First-principles data

1. HCOOH adsorbed on Rh(211) precovered with 1.7 acac per nm², 1.78 nm² cell, acac: acetylacetonate: rev-vdW-DF2 (remark: this method missed its lab check on clean surfaces; the clean surface's cell may differ in width) ΔE_ads relative to the clean surface (positive = weaker adsorption) 0.05 eV
2. Mo(CH2CHCH2)Cp(CO)2 adsorbed on Mo(321) precovered with 1.8 CH2CHCH2 per nm², 1.67 nm² cell: rev-vdW-DF2 (remark: this method missed its lab check on clean surfaces; the layer rearranges into a higher form than its reference, and a lower one may exist; an adsorbate's ring lies on the surface, and has nearly left its metal; an adsorbed state may be short-lived; the search may have missed a lower arrangement of the layer) ΔE_ads relative to the clean surface (positive = weaker adsorption) 0.47 eV
3. adsorbed H atom on the (0001) surface of Ru precovered with 1.9 CF3C(O)CHC(O)CF3 per nm², 1.59 nm² cell, hfac: hexafluoroacetylacetonate: rev-vdW-DF2 (remark: this method missed its lab check on clean surfaces; the clean surface's cell may differ in width) ΔE_ads relative to the clean surface (positive = weaker adsorption) -0.08 eV
4. OH on Ir(211) at an initial Cp coverage of 1.6 nm⁻², 1.82 nm² cell: optB88-vdW//rev-vdW-DF2 (remark: the same calculation in rev-vdW-DF2 missed its lab check on clean surfaces; the clean surface's cell may differ in width) ΔE_ads relative to the clean surface (positive = weaker adsorption) 0.11 eV